DFT results

r²SCAN predicts that GdBa2O3Br (P4/nmm, no. 129) has a magnetic moment of 0.00 μ_B/atom.

r²SCAN gives the Ba-Ag-Au compound BaAg3Au (I4mm, no. 107) a NN Ag–Au separation of 2.72 Å, a smallest silver–silver separation d_min of 2.76 Å and a NN Ba–Au separation of 3.45 Å.

r2SCAN+rVV10 gives Mg(NO3)2 (magnesium dinitrate) (P-3m1, no. 164) a formation energy from the elements of -0.92 eV per atom. When Mg(NO3)2 (Pa-3) is measured, the formation enthalpy is -188.77 kcal/mol (298 K).

r2SCAN+U predicts that MnZrB2O6 (R-3, no. 148) has a CBM effective mass of 4.00 m_0.